Compound	Theory	Remark	Result	lab value
BeTe(001)/TaN interface	r2SCAN with HSE06 band edges	this method failed a lab check: a barrier's change between two contacts on one III–V crystal; this method failed a lab check: a barrier's change between two nitrides or other such compounds on Si or Ge	n-type Schottky barrier 2.14 eV; p-type Schottky barrier 0.273 eV	-
CrB-type NiB(010)/cubic BAs(100) contact	r2SCAN+rVV10 with HSE06 band edges	this method failed a lab check: a barrier's change between two metals on one substrate	n-type Schottky barrier 1.50 eV; p-type Schottky barrier 0.258 eV	-
α2-Ti₃Al(10-10)/monoclinic Li₃TaO₄(001) contact	r2SCAN+rVV10 with HSE06 band edges	this method failed a lab check: a barrier's change between two metals on one substrate	n-type Schottky barrier 1.43 eV; p-type Schottky barrier 4.72 eV	-
fcc Au(100)/tetragonal NdOBr(001) contact	r2SCAN+rVV10 with HSE06 band edges	this method failed a lab check: a barrier's change between two metals on one substrate; 4f levels left out	n-type Schottky barrier 2.24 eV; p-type Schottky barrier 3.25 eV	-
cubic SrTl(110)/cubic La₂O₃(110) contact	r2SCAN+rVV10 with HSE06 band edges	this method failed a lab check: a barrier's change between two metals on one substrate	n-type Schottky barrier 0.890 eV; p-type Schottky barrier 4.02 eV	-
B2 TiRe(110)/tetragonal AgInSe₂(101) contact, coincidence cell 2	r2SCAN+rVV10 with HSE06 band edges	this method failed a lab check: a barrier's change between two metals on one substrate	n-type Schottky barrier -0.216 eV; p-type Schottky barrier 1.10 eV	-
orthorhombic AuSn₄(010)/monoclinic ZrO₂(11-1) contact	r2SCAN+rVV10 with HSE06 band edges	this method failed a lab check: a barrier's change between two metals on one substrate	n-type Schottky barrier 1.24 eV; p-type Schottky barrier 3.97 eV	-
rhombohedral Ni₃S₂(10-11)/fluorite CaF₂(110) contact	r2SCAN+rVV10 with HSE06 band edges	this method failed a lab check: a barrier's change between two metals on one substrate	n-type Schottky barrier 4.16 eV; p-type Schottky barrier 5.33 eV	-
Pt2Si on Si(111)	r2SCAN with HSE06 band edges	-	n-type Schottky barrier 0.687 eV; p-type Schottky barrier 0.432 eV	Pt2Si on Si: Schottky barrier for electrons 0.79 eV (n-type)
film of a-Nb₀.₈Sc₀.₂O₂.₃ on GaN	r2SCAN with hybrid band edges	a learned potential made the glass; this method failed a lab check: barrier for electrons	conduction band discontinuity ΔEc (positive if higher in Nb₀.₈Sc₀.₂O₂.₃) 0.882 eV	-
fcc Cu(110)/orthorhombic Rb₂PtS₂(011) contact, coincidence cell 2	r2SCAN+rVV10 with HSE06 band edges	this method failed a lab check: a barrier's change between two metals on one substrate	n-type Schottky barrier 0.581 eV; p-type Schottky barrier 1.83 eV	-
Ge(111)/Rh₂Si interface	r2SCAN with HSE06 band edges	-	n-type Schottky barrier 0.665 eV; p-type Schottky barrier -0.0128 eV	-